DFT results

| formula | case | functional | remark | result |
|---|---|---|---|---|
| the reaction AlH2(iPr-amd)* → AlH(iPr-amd)* + H* on Cu(111) | iPr-amd: N,N'-diisopropylacetamidinate | optB88-vdW//rev-vdW-DF2 | this method puts whole depositions too far uphill | energy of reaction with all species adsorbed separately -0.32 eV |
| TiN (100), bare | reaction C4H9S* + H2 → BuSH + H* at a full inhibitor layer of butanethiol (bound by BuSH → C4H9S* + ½ H2; 5.6 per nm²), 1.78 nm² cell | rev-vdW-DF2//r2SCAN+rVV10 | r2SCAN+rVV10 missed its lab check on layers' densities and losses | adsorbed-product state energy with respect to the isolated reactants 0.62 eV; reaction energy from the separated reactants to the separated products 1.36 eV; desorption energy of the gaseous by-product 0.74 eV |